Simulation summary

formula	case	method	remark	result
amorphous phase of CaMgSi2O6	reaction Si-O + NH3 → Si-NH2 + H-O of one molecule with one Si-O bond, one representative site: d(Si–O) = 1.68 Å, attacked Si neighbors 4 O, leaving O neighbors 2 Si + 1 Ca, ∠Si–O–X = 89°, 124° from this bond	r²SCAN+rVV10	this method missed its lab check on reaction energies; a learned potential made the glass; other bonds change too; the search is unsure in glasses with a metal; includes a lasting rearrangement of the glass	ΔG_rxn (25 °C, each gas at 1 bar) 1.73 eV; ΔG_rxn (400 °C, each gas at 1 bar) 2.41 eV; ΔG_rxn (900 °C, each gas at 1 bar) 3.28 eV
amorphous phase of SrTiO3	reaction Sr-O + HCl → Sr-Cl + H-O of one molecule with one Sr-O bond, attack at Sr in 7-fold O coordination, breaking a typical 2.59 Å bond to O, which has 1 Ti and 3 Sr nearest neighbors and bond angles of 89°, 97° and 110° with that bond	r²SCAN+rVV10	this method missed its lab check on reaction energies; a learned potential made the glass; other bonds change too; the search is unsure in glasses with a metal; the molecule falls apart with no barrier; includes a lasting rearrangement of the glass	ΔG_rxn (25 °C, each gas at 1 bar) 0.20 eV; ΔG_rxn (400 °C, each gas at 1 bar) 0.77 eV; ΔG_rxn (900 °C, each gas at 1 bar) 1.51 eV
organosilicate glass (SiCOH) with CH2 as a quarter of its bridges (modelled as Si32C16O48H32)	reaction Si-C + HBr → Si-Br + H-C of one molecule with one Si-C bond, at one 1.87 Å bond picked for a low transition state, with the attacked Si bonded to 2 O and 2 C, and the leaving C to 2 H and 2 Si at angles of 108°, 108° and 120° to the bond	r²SCAN+rVV10	this method missed its lab check on reaction energies; the glass is a bond-switching model	ΔG_rxn (25 °C, each gas at 1 bar) 0.73 eV; ΔG_rxn (400 °C, each gas at 1 bar) 1.29 eV; ΔG_rxn (900 °C, each gas at 1 bar) 2.02 eV
amorphous Y2O3	reaction Y-O + HBr → Y-Br + H-O of one molecule with one Y-O bond, at one 2.2 Å bond picked for a low transition state, with the attacked Y bonded to 6 O, and the leaving O to 4 Y at angles of 92°, 113° and 136° to the bond	r²SCAN+rVV10	this method missed its lab check on reaction energies; a learned potential made the glass; other bonds change too; the search is unsure in glasses with a metal; the molecule falls apart with no barrier; includes a lasting rearrangement of the glass	ΔG_rxn (25 °C, each gas at 1 bar) -0.74 eV; ΔG_rxn (400 °C, each gas at 1 bar) -0.14 eV; ΔG_rxn (900 °C, each gas at 1 bar) 0.64 eV
non-crystalline SiOₓ of composition x = 1.75 (Si40O70 cell)	reaction Si-O + HBr → Si-Br + H-O of one molecule with one Si-O bond, single bond of length 1.65 Å chosen for a low saddle-point energy, nearest neighbours 3 O and 1 Si for the attacked Si and 2 Si for the leaving O, angle at the latter 135°	r²SCAN+rVV10	this method missed its lab check on reaction energies; the glass is a bond-switching model	ΔG_rxn (25 °C, each gas at 1 bar) 0.42 eV; ΔG_rxn (400 °C, each gas at 1 bar) 0.99 eV; ΔG_rxn (900 °C, each gas at 1 bar) 1.73 eV
Si27C18O45H54 model of porous organosilicate glass (SiCOH) with two methyls for every three silicon atoms	reaction Si-CH3 + CH3OH → Si-OCH3 + CH4 of one molecule with one Si-CH3 bond, a single 1.85 Å bond, picked for its low product energy, between the attacked Si (bound to 3 O, 1 C) and the leaving C (bound to 3 H, 1 Si, angles to the bond 111°, 111°, 112°)	r²SCAN+rVV10	this method missed its lab check on reaction energies; the glass is a bond-switching model	ΔGr (byproduct removed to the gas phase, T = 25 °C, pi = 1 bar for every gas) -1.23 eV; ΔGr (byproduct removed to the gas phase, T = 400 °C, pi = 1 bar for every gas) -1.14 eV; ΔGr (byproduct removed to the gas phase, T = 900 °C, pi = 1 bar for every gas) -1.01 eV
amorphous GeO2	reaction Ge-O + NH3 → Ge-NH2 + H-O of one molecule with one Ge-O bond, at one 1.77 Å bond picked for a low transition state, with the attacked Ge bonded to 4 O, and the leaving O to 2 Ge at an angle of 114° to the bond	r²SCAN+rVV10	this method missed its lab check on reaction energies; a learned potential made the glass	ΔG_rxn (25 °C, each gas at 1 bar) -0.18 eV; ΔG_rxn (400 °C, each gas at 1 bar) 0.45 eV; ΔG_rxn (900 °C, each gas at 1 bar) 1.25 eV
Si-rich a-SiN:H with 13 at.% H (Si52N56H16 model)	reaction Si-Si + NH3 → Si-NH2 + H-Si of one molecule with one Si-Si bond, at one 2.37 Å bond picked as typical, with the attacked Si bonded to 2 N and 2 Si, and the leaving Si to 1 H, 2 N and 1 Si at angles of 100°, 114° and 119° to the bond	r²SCAN+rVV10	this method missed its lab check on reaction energies; the glass is a bond-switching model; other bonds change too	ΔG_rxn (25 °C, each gas at 1 bar) 1.23 eV; ΔG_rxn (400 °C, each gas at 1 bar) 1.92 eV; ΔG_rxn (900 °C, each gas at 1 bar) 2.82 eV
amorphous phase of MgAl2O4	reaction Al-O + HF → Al-F + H-O of one molecule with one Al-O bond, one site chosen for a low-lying TS, bond length 1.84 Å, attacked Al neighbors: 5 O, leaving O neighbors: 2 Al + 1 Mg, angles to the bond: 94°, 141°	r²SCAN+rVV10	this method missed its lab check on reaction energies; a learned potential made the glass; other bonds change too; the search is unsure in glasses with a metal; the attacked bond doesn't fully break	ΔG_rxn (25 °C, each gas at 1 bar) -0.89 eV; ΔG_rxn (400 °C, each gas at 1 bar) -0.32 eV; ΔG_rxn (900 °C, each gas at 1 bar) 0.42 eV
amorphous phase of GeSe2	reaction Se-Se + HBr → Se-Br + H-Se of one molecule with one Se-Se bond, at one 2.34 Å bond picked for a low transition state and for a low product, with the attacked Se bonded to 1 Se and 1 Ge, and the leaving Se to 1 Se and 1 Ge at an angle of 101° to the bond	r²SCAN+rVV10	this method missed its lab check on reaction energies; a learned potential made the glass; counted from a lower form of the glass	ΔG_rxn (25 °C, each gas at 1 bar) 0.35 eV; ΔG_rxn (400 °C, each gas at 1 bar) 0.89 eV; ΔG_rxn (900 °C, each gas at 1 bar) 1.57 eV
a-SiO2 with OH:Si = 1:6 (Si36O75H6 cell)	reaction Si-O + CH3OH → Si-OCH3 + H-O of one molecule with one Si-O bond, single typical site: bond length 1.64 Å, Si under attack with 4 O neighbors, departing O with 2 Si neighbors and a bond angle of 132°	r²SCAN+rVV10	this method missed its lab check on reaction energies; the glass is a bond-switching model; includes a lasting rearrangement of the glass	ΔG_rxn (25 °C, each gas at 1 bar) 1.31 eV; ΔG_rxn (400 °C, each gas at 1 bar) 2.03 eV; ΔG_rxn (900 °C, each gas at 1 bar) 2.94 eV
amorphous phase of HfAl2O5	reaction Hf-O + NH3 → Hf-NH2 + H-O of one molecule with one Hf-O bond, attack at Hf in 6-fold O coordination, leaving O attached to 1 Al and 1 Hf with a bond angle of 161°, at one 1.95 Å bond selected for a low-energy TS	r²SCAN+rVV10	this method missed its lab check on reaction energies; a learned potential made the glass; other bonds change too; the search is unsure in glasses with a metal; the attacked bond doesn't fully break; includes a lasting rearrangement of the glass	ΔG_rxn (25 °C, each gas at 1 bar) 0.79 eV; ΔG_rxn (400 °C, each gas at 1 bar) 1.45 eV; ΔG_rxn (900 °C, each gas at 1 bar) 2.30 eV